Computed values

Within r2SCAN + T-matrix and Boltzmann transport, tellurium on a lattice site in Si (1 × 10²⁰ cm⁻³ defects in the +1 charge state, 1 unpaired electron each, excluding scattering by free carriers) (remark: this method missed its lab check on dopants that give free carriers; leaves out scattering by the defect's spin or reorientation; sensitive to a small gap between the defect's levels) is found to have a relative reduction in κph (300 K) of 63 % and a 1/κ_defective − 1/κ_pristine at 300 K of 10 m K/kW.
gaseous GeBrI (name: bromoiodogermylene) was studied in ωB97M-V without VV10//ωB97X-D3(BJ) (remark: not checked against measurements), where its static isotropic electronic polarizability α_iso equals 13.7 Å³.
A gold interstitial defect in 4H-SiC (P6₃mc) (net magnetization 1 μB (q = +2), 0 μB (q = +1), metastable geometry for q = +1) was studied in r2SCAN meta-GGA (remark: such values missed their lab check), where its PL band width W(0 K) for electron capture by the +2 state equals 0.31 eV.
a free-standing rutile (P42/mnm) TiO₂(110) slab with 2 cation layers (no adsorbates) was studied in r2SCAN+rVV10 (remark: this method missed its lab check), where its percentage change from bulk in the separation of cation layers 1 and 2 (labelled from the surface inwards, mean of upper and lower faces) equals 1.2 %.
Within ωB97M-V//ωB97X-D3(BJ), the gas-phase dissociation SiCl2(OMe) → SiCl(OMe) + Cl (remark: not checked against measurements) is found to have a bond cleavage energy at 0 K of 2.56 eV.
gaseous NF3 (name: nitrogen trifluoride) was studied in CCSD(T)//ωB97X-D3(BJ) (remark: not checked against measurements), where its AIE equals 12.60 eV, its EA (adiabatic, highly elongated anion geometry) equals 1.24 eV and its VDE of the anion (substantial bond elongation) equals 3.51 eV.
A C atom (bonded to 3 H and N; one of 4 alike) of intact adsorbed SiMe2(NMe2)2 on clean Ru(0001) (surface coverage 0.99 nm⁻²) was studied in RPBE ΔSCF on r2SCAN+rVV10 geometries (remark: its lab check passed, but had no case like this), where its C 1s core-level binding energy relative to EF (calibrated against one experimental peak) equals 285.69 eV.
The reaction [C6H6N]* + HfI4 → I* + [C6H6N]HfI3 at a full inhibitor layer of aniline (bound by aniline + OH* → C6H6N* + H2O; 4.2 per nm²) on amorphous HfO2 with 6.7 OH per nm² (1.19 nm² cell) was studied in r2SCAN+rVV10 (remark: not checked against measurements; one patch of a glass that a learned potential made), where its energy of the adsorbed products relative to the separated reactants equals -0.46 eV and its reaction energy from the separated reactants to the separated products equals 0.34 eV.
CaPtSi (P2₁3) (r2SCAN-optimized geometry) was studied in LAK, where its specific Sharvin conductance, (001) plane equals 0.184 ×10¹⁵ S/m², its specific Sharvin conductance, (110) plane equals 0.200 ×10¹⁵ S/m² and its specific Sharvin conductance, (111) plane equals 0.209 ×10¹⁵ S/m².
a free-standing (110) slab of polar orthorhombic (Pca21) Hf₀.₅Zr₀.₅O₂ with 8 cation layers (polar axis along c, alternating Hf and Zr planes, 2 H₂O adsorbed per 37 Å² surface cell on each side) was studied in one-shot HSE06 on r2SCAN+rVV10 orbitals and geometries (remark: not checked against measurements), where its total energy referenced to the bulk monoclinic (P21/c) crystal and isolated H₂O molecules at T = 0 K equals 88.9 meV per cation and its ΔE_bulk of the parent phase relative to the m-phase (P21/c) equals 66.7 meV per cation.
Within r2SCAN+rVV10, the reaction C5H13O3Si* + H* → C5H14O3Si at a full inhibitor layer of trimethoxy(propyl)silane (bound by Si(nPr)(OMe)3 + H* → SiC5H13O2* + CH4O; 2.8 per nm²) on amorphous SiO₂ surface bearing 4.1 OH groups per nm² (1.45 nm² periodic slab model) (remark: one patch of a glass that a learned potential made; the slab has a lower form) is found to have a Bader atomic charge of the Si atom taking part in the reaction, at the transition state of 3.33 e and a Bader atomic charge of the H atom taking part in the reaction, at the transition state of 0.64 e.
Si (Fd-3m) with Ge on 3.12% of the Si sites (1.5×10²¹ cm⁻³) (periodic array of neutral dopants, at the undoped r2SCAN lattice, no spin-orbit coupling) was studied in LAK on r2SCAN geometries (remark: not checked against measurements), where its VBM energy of the doped crystal relative to the pristine VBM, after alignment at the host cores equals 0.020 eV, its Bloch spectral weight of the VB edge equals 99 %, its VBM weight on Ge equals 4.9 %, its EC(doped) − EC(undoped) with the host cores aligned equals 0.007 eV, its remaining spectral weight at the bottom of the conduction band equals 99 % and its percentage contribution of germanium to the conduction band minimum (CBM) equals 3.9 %.